Computed values

Q: What does DFT-LDA give for FeCo2Al3 (I4/mmm)?
A: The atomic volume is 11.0 Å³/atom.

Q: What does SevenNet-0 (machine-learned potential) give for As3 Ga5 In1 N3 (No. 25)?
A: The bulk modulus K is 58 GPa.

Q: What does DFT (PBEsol) give for Hg3Zn3Se4Te2 (Cm) (-0.8% biaxial strain in the (100) plane)?
A: The atomic volume is 27.2 Å³/atom.

Task: estimate the WC result for F6 K1 Mn1 Rb1 (No. 216) (++−− spin pattern).
Answer: theoretical band gap 2.59 eV

Q: What does HSE06 hybrid DFT give for La5 Sb6 Y1 (No. 12)?
A: The mean density of states in a window of roughly ±0.4 eV centred on E_F is 0.096 states/eV per atom.

Task: estimate the DFT-LDA result for S4 V1 W1 (No. 8) (with the lattice vectors of WMoS₄).
Answer: mean density of states in a window of roughly ±0.2 eV centred on E_F 0.487 states/eV per atom

Q: What does HISS give for C12 F8 N4 O2 (No. 12)?
A: The theoretical minimum direct band gap is 2.556 eV.

Q: What does HISS give for CoSn4 (Ccce)?
A: The theoretical band gap is 0.00 eV.

Task: estimate the AM05 result for Ag2 Ca1 La2 S6 Sr1 (No. 6).
Answer: theoretical band gap 1.28 eV

Q: What does HSE06+D3 give for C₆H₁₀Cl₄N₄Pt (No. 2) (at a pressure of 1.5 GPa)?
A: The theoretical minimum direct band gap is 4.015 eV.

Task: estimate the HSE06 hybrid DFT result for Al5 As4 In1 P2 (No. 156) (at a pressure of 0.5 GPa).
Answer: length of lattice vector a 4.002 Å, unit cell dimension c 19.66 Å, density 3.722 g/cm³, mean nearest-neighbour (NN) spacing 2.426 Å, shortest As nearest-neighbour distance 2.433 Å and longest center-to-vertex distance in the As coordination polyhedron 2.619 Å

Q: What does TASK give for As2 Ca1 Mg2 O8 (No. 148)?
A: The directionally averaged hole effective mass (harmonic mean) is 3.404 m₀.

Task: estimate the GLLB-SC result for Br4 Cl2 Cs1 Li1 Te1 (No. 5) (at a pressure of 4 GPa).
Answer: directionally averaged hole effective mass (harmonic mean) 3.053 m₀

Q: What does r²SCAN+rVV10 give for As1 Sn1 (No. 12)?
A: The density is 5.756 g/cm³, the mean nearest-neighbour (NN) spacing is 2.651 Å, the length of lattice vector a is 16.51 Å, the b-axis lattice constant is 4.071 Å, the unit cell dimension c is 10.08 Å and the conventional unit cell angle β is 98.20 deg.

Q: What does DFT (PBEsol) give for Fe3 Ti1 Tl2 (No. 123)?
A: The density is 11.14 g/cm³, the mean nearest-neighbour (NN) spacing is 2.650 Å, the length of lattice vector a is 3.172 Å, the unit cell dimension c is 9.244 Å and the average nearest-neighbor distance at the 8-coordinate Tl site is 2.812 Å.

Q: What does r²SCAN+D3(BJ) give for hexagonal Sb2Te (P-3m1)?
A: The length of lattice vector a is 4.308 Å, the unit cell dimension c is 17.76 Å, the density is 6.476 g/cm³, the mean nearest-neighbour (NN) spacing is 2.981 Å, the shortest Te nearest-neighbour distance is 3.004 Å and the longest center-to-vertex distance in the Te coordination polyhedron is 3.165 Å.
Experimentally, Sb2Te (P-3m1) has a = 4.274, c = 17.652 Å (trigonal).